First-principles data

Compound & Space group & System & Method & Result \\
\hline
Al1 Ca2 Na1 Se4 & Pmn2$_1$ & - & r²SCAN & magnetization M 0.00 μB/atom \\
Mg2 N2 Ti1 & P-3m1 & - & r2SCAN+rVV10 & formation enthalpy -1.23 eV per atom \\
ordered Cs$_{0.5}$Rb$_{0.5}$Ti$_2$V$_3$O$_{12}$ & R-3 & temperature: 300 & r2SCAN+U & c-axis lattice thermal conductivity at 300 K from the Boltzmann transport equation with r2SCAN+U 1.49 W m-1 K-1 \\
Cr1 O5 Y2 & Pnma & - & r²SCAN & V/N 13.1 Å^3/atom \\
Ag1 Al2 Li1 Te4 & I-4 & - & r²SCAN & bulk elastic modulus 38 GPa \\
Al3 B8 Nb1 & P6/mmm & - & anisotropic Eliashberg theory in r2SCAN & T$_c$ (anisotropic Eliashberg, r2SCAN) 3.5 K \\
La1 N4 O2 P2 Sc1 & C2/c & - & r²SCAN & dω/dP of the highest-frequency Γ-point mode 5.88 cm⁻¹ per GPa; mode Grüneisen parameter γ$_i$ for the highest zone-centre optical mode 0.87; dω/dP of the highest Raman-active mode 5.88 cm⁻¹ per GPa; lowest Grüneisen coefficient of Brillouin-zone-centre vibrations with frequencies exceeding 50 cm⁻¹ -1.09; bulk modulus under hydrostatic pressure 164 GPa; highest Γ-point phonon frequency without LO–TO splitting 1103 1/cm \\
Ca4YIr & I4/m & - & r²SCAN & calculated electronic band gap 0.00 eV \\